DFT results

hexagonal Ti5Si3, Na at the Si position, 1 in 12; r2SCAN+D3(BJ)-ATM; density of states within about 0.4 eV of the Fermi energy: 0.736 states/eV per atom
GaScMg (P31m, #157), Cd at the Ga position (next to 6 Mg and 3 Sc), 1 in 9; DFT (r2SCAN); density of states within about 0.4 eV of the Fermi energy: 0.348 states/eV per atom
Cu2Ag (C2/m, #12), Au at the Ag position (13-fold site), 1 in 12; DFT (r2SCAN) (remark: doubtful: it relaxed to a cell whose proportions differ from the given one's by over 8%); substitution energy: -0.39 eV
Zn2Cd3MgO6 (R3, #146), neutral vacant O site (site 1 of 4), 24-atom cell, from the pure elements; PBEsol+D3(BJ) (remark: doubtful: it includes the strain energy of another functional's geometry); energy of formation: 2.53 eV
Nb2Ta2HfC5 (C2/m, #12); MACE-MPA-0 (machine-learned potential) (remark: without LO-TO splitting); top zone-centre optical mode: 643 cm-1
BiCo2O6 (P-31m, #162), (11-20)-oriented surface, 4.9 Å film; DFT (r2SCAN); density of states within about 0.2 eV of the Fermi energy: 0.324 states/eV per atom; degree of spin polarisation around EF: -69.16 %; largest local spin magnetic moment μ_spin: 0.949 Bohr magnetons
Sn3In5 (P4/mmm, #123), Si at the In position (site 1 of 3), 1 in 20; GAM (remark: doubtful: it includes the strain energy of another functional's geometry); substitution energy: 1.40 eV
Mo2BaK2O8 (R-3m, #166), neutral Ba on the K site, 26-atom cell; AM05; M_tot per cell: 0.973 Bohr magnetons; largest local spin magnetic moment μ_spin: 0.310 Bohr magnetons
MoTaSe3Te (Pmm2, #25), neutral vacant Te site, 24-atom cell; r2SCAN+rVV10 (remark: doubtful: the cells may differ in a second way, such as a distortion that only some of them made, so their differences needn't come from the stated change); average nearest-neighbor outward relaxation at the defect site: 0.104 Å; largest host-atom relaxation distance: 0.185 Å
AgAuMg2Ba (I4mm, #107), (100)-oriented surface, 6.7 Å film; mBEEF (remark: doubtful: it includes the strain energy of another functional's geometry); γ_surf: 0.68 J m⁻²
Sn3Pt2 (P63/mmc, #194), Cu at the Pt position, 25% Cu; DFT (r2SCAN); a: 4.380 Å; c: 12.88 Å; ⟨d⟩ from the doped site to its 8 NNs: 2.760 Å; per-atom volume change ΔV/V0: -0.957 %
WTaS4 (Pmma, #51); HSEsol; computed band gap Eg: 0.00 eV
Ga2Pt2Ba, (100) thin film, about 9 Å thick, with Al for the outermost Ga; hybrid DFT (HSE06); electron work function: 3.40 eV
Sr3GaSb3 (P21/c), Cd substituting for Ga (site 1 of 2), 1 in 8; DFT-PBEsol (remark: doubtful); substitution energy: 0.26 eV
FeRuY2Si2 (P-4m2, #115), Pb at the Si position, 1 in 8; hybrid DFT (HSE06); density of states within about 0.4 eV of the Fermi energy: 0.475 states/eV per atom
MoRh (P4/mmm), (110) surface, 5.8 Å film; DFT-PBEsol; electron work function: 4.63 eV